DFT results

cubic BiFePbSrO$_6$ in F$\bar{4}$3m, #216 was studied in HSE06 (remark: not the ground state), where its net magnetization equals 0.50 μ_B/atom. Co4GaSn3 in Pmmm was studied in PBEsol, where its net magnetization equals 0.32 μ_B/atom. Within r2SCAN, hexagonal FeInO$_3$ in P6$_3$/mmc, #194 (external pressure of 12 GPa) (remark: not the ground state) is found to have a net magnetization of 0.99 μ_B/atom. rhombohedral MnCaF$_6$ in R$\bar{3}$, #148 was studied in optB88-vdW+U+SOC, where its net magnetization equals 0.37 μ_B/atom. Within BEEF-vdW, tetragonal CuCeOSe in P4/nmm, #129 is found to have a net magnetization of 0.25 μ_B/atom. Within LDA, trigonal HfVS$_3$Se in P3m1, #156 is found to have a net magnetization of 0.14 μ_B/atom. Within r²SCAN+SOC, CrCu3As2 in P-4m2 is found to have a net magnetization of 0.42 μ_B/atom. Within rVV10, rhombohedral VSnS$_4$ in R3m, #160 (same cell size and shape as SnMoS$_4$) is found to have a net magnetization of 0.16 μ_B/atom. Within AM05, orthorhombic In$_3$AlMn$_2$ in Fmmm, #69 is found to have a net magnetization of 0.74 μ_B/atom. tetragonal Ga$_2$FeTe$_4$ in P$\bar{4}$2m, #111 (uniaxial [001] strain of -1.2%) was studied in r2SCAN (remark: not the ground state), where its net magnetization equals 0.57 μ_B/atom. Within r2SCAN, cubic VO$_2$ in Fm$\bar{3}$m, #225 (same cell size and shape as CrO$_2$) is found to have a net magnetization of 0.33 μ_B/atom. tetragonal NiK$_2$Sr$_2$O$_2$Se$_2$ in I4/mmm, #139 was studied in HISS, where its net magnetization equals 0.22 μ_B/atom.